{"formula": "gaseous Hf(SH)", "case": "name: (sulfanyl)hafnium", "xc": "B2GP-PLYP-D3(BJ)//ωB97X-D3(BJ)", "remark": "not checked against measurements", "E(neutral) − E(anion) at the rearranged anion geometry [eV]": 1.83}
{"formula": "cubic Laves phase LaOs2", "case": "crystal structure from r2SCAN", "xc": "LAK + Boltzmann transport with a constant mean free path", "remark": "the same calculation in r2SCAN missed its lab check", "ordinary R_H (295 K, B → 0) [×10⁻¹⁰ m³/C]": 2.38}
{"formula": "isolated slab with 3 metal-atom layers built from bulk ferroelectric Pca21 HfO2 in the (001) orientation", "case": "polarized along c, with F⁻ adsorbates on the positive surface and fluorine substituted for oxygen on the negative, each at a coverage of 1 per 26 Å²", "xc": "HSE06 on r2SCAN+rVV10 geometries", "remark": "not checked against measurements; the k-mesh can miss a band edge", "depth of the bulk conduction band minimum below the vacuum level of the positive polar face [eV]": 1.46, "E_vac − E_CBM(bulk) at the negative polar face [eV]": 2.87}
{"formula": "adsorbed SiF layer on the Si-terminated (021) surface of C49-phase TiSi2 (lattice constants a < c < b)", "case": "A = 1.36 nm²", "xc": "rev-vdW-DF2", "remark": "not checked against measurements; the surface itself rearranges", "mean formation energy per adsorbate at 5.9 per nm², referenced to HF(g), SiH4(g) and H2(g) [eV]": -1.48, "mean formation energy per adsorbate at 7.4 per nm², referenced to HF(g), SiH4(g) and H2(g) [eV]": -1.44, "mean formation energy per adsorbate at 9.6 per nm², referenced to HF(g), SiH4(g) and H2(g) [eV]": -1.38}
{"formula": "InGaZnO4", "sg": "P2/m", "case": "interstitial F next to interstitial H, with its cations ordered, in its lowest form at each charge", "xc": "HSE06", "remark": "not checked against measurements", "formation energy change ΔE_form of the defect in charge state 0 for a -1.5% hydrostatic change in cell volume [meV]": 205, "formation energy change ΔE_form of the defect in charge state 0 for a +1.5% hydrostatic change in cell volume [meV]": -208, "ΔE_form (+2% biaxial strain, (001) plane, q = 0) [meV]": -450, "formation energy change ΔE_form of the defect in charge state 0 (uniaxial stress ∥ [100], -1% strain) [meV]": 75, "formation energy change ΔE_form of the defect in charge state 0 (uniaxial stress ∥ [100], +1% strain) [meV]": -72}
{"formula": "a-InGaZnO (In:Ga:Zn = 1:1:4)", "case": "Zn atom (bonded to 4 O at 1.97 to 2.04 Å), pristine, quenched model 3", "xc": "r2SCAN with semicore states", "remark": "such values missed their lab check; a learned potential made the glass; the sign means little, as η is near 1", "⁶⁷Zn quadrupole coupling constant (C_Q) [MHz]": -12.4}
{"formula": "Pbcn ZrO2 (001) slab in vacuum (5 cation layers)", "case": "orientation given in the axes of a 5.0 × 5.6 × 5.2 Å cell, both faces clean", "xc": "HSE06 on r2SCAN+rVV10 geometries", "remark": "not checked against measurements; the Pbcn crystal isn't quite a minimum; the k-mesh can miss a band edge", "ionization potential (IP) at the face with the higher vacuum level [eV]": 8.36, "surface ionization potential on the side where the vacuum level lies lower [eV]": 7.12, "χ (face with higher E_vac) [eV]": 3.50, "electron affinity of the surface with the lower vacuum level [eV]": 2.26, "theoretical VBM–CBM gap (counting any surface states) [eV]": 4.86}
{"formula": "formation of CuH(acac) and AlH2(acac) from Cu(acac)2 and AlH3 by gas-phase ligand exchange", "case": "acac: acetylacetonate", "xc": "transition-state theory with Eckart tunneling on r2SCAN-D4//ωB97X-D3(BJ)", "remark": "not checked against measurements; in ωB97M-V at 300 °C it's limited by collisions, so only an upper bound; a far lower saddle may exist; overstated, as the saddle lies below the reactants", "log10 of the high-pressure-limit rate constant (cm³ molecule⁻¹ s⁻¹) at 100 °C": -9.4, "log10 of the high-pressure-limit rate constant (cm³ molecule⁻¹ s⁻¹) at 200 °C": -9.3, "log10 of the high-pressure-limit rate constant (cm³ molecule⁻¹ s⁻¹) at 300 °C": -9.3, "log10 of the high-pressure-limit rate constant (cm³ molecule⁻¹ s⁻¹) at 400 °C": -9.2}
{"formula": "bixbyite indium(III) oxide", "case": "Va(O)-Va(O) pair, total magnetization (μB): 1 for q = +3, 0 for q = +2, metastable minimum for q = +3", "xc": "DD-r2SCAN + one-dimensional multiphonon theory with HSE06 coupling", "remark": "one charge is never the lowest (negative U); the pair isn't bound at some charges; from an extrapolated curve; such values missed their lab check badly, and real capture can be far faster", "direct NMP electron capture cross section, 300 K, charge state +3 [cm²]": 4.6e-17}
{"formula": "the transition state of the gas-phase abstraction Al(C2H5)3 + CH3 → Al(C2H4)(C2H5)2 + CH4", "case": "doublet path", "xc": "ωB97X-D3(BJ)", "interatomic distance R(C-H) of the cleaving bond [angstrom]": 1.29, "Mayer bond order of the breaking C–H bond": 0.58, "bond-forming C···H distance [angstrom]": 1.44, "Mayer bond order of the incipient C···H bond": 0.43}
{"formula": "elementary step H2_ads → 2 H_ads at the Al-terminated RuAl(100) surface", "xc": "r2SCAN+rVV10//rev-vdW-DF2", "remark": "the same calculation in rev-vdW-DF2 missed its lab check", "E_a from the adsorbed reactant [eV]": 0.84, "transition-state energy relative to the gas-phase reactant [eV]": 0.80}
{"formula": "(001)-(2×1) surface of Si, clean away from the reaction site", "case": "reaction PH2* → PH* + H* (decomposition of an adsorbed fragment; the group's H moves to a surface Si atom that is two bonds from its site, and its P atom bonds to a surface Si atom that is two bonds from its site) at the two atoms of one dimer (Si-PH2 and Si-H), surface supercell of 2.36 nm²", "xc": "r2SCAN+rVV10", "remark": "this method missed its lab check on barriers; a bare dimer is flat rather than buckled in some state; a spin crossing wasn't calculated; its electronic state is in doubt", "reverse barrier [eV]": 1.34}
{"formula": "BBr2* → BBr* + Br* on Mo(321)", "xc": "rev-vdW-DF2", "TS Br···B distance (bond cleavage) [angstrom]": 2.35, "ν‡ (magnitude of the imaginary frequency, fixed slab) [cm⁻¹]": 113, "q_Bader(ads) at the TS [e]": -0.95, "ΔE_ZPE‡ for the forward reaction [eV]": -0.01}
{"formula": "the gas-phase dissociative electron attachment e⁻ + WOCl4 → WCl4 + O⁻", "xc": "ωB97M-V//ωB97X-D3(BJ)", "remark": "not checked against measurements; unsure, as CCSD(T) disagrees", "thermodynamic threshold (T = 0 K) [eV]": 4.35}
{"formula": "splitting of surface-bound AlH2(N(CH3)3) into surface-bound AlH2 and N(CH3)3 fragments on the (111) face of rhodium", "xc": "harmonic transition-state theory on rev-vdW-DF2", "remark": "this method missed its lab check on barriers", "log10 of the rate constant of the forward reaction in s⁻¹ at 200 °C": 1.5, "log10 of the rate constant of the forward reaction in s⁻¹ at 300 °C": 3.6, "log10 of the rate constant of the forward reaction in s⁻¹ at 400 °C": 5.1}
{"formula": "the gas-phase dissociation SBr2 → SBr + Br", "xc": "ωB97M-V//ωB97X-D3(BJ)", "remark": "not checked against measurements", "D_0 [eV]": 2.02}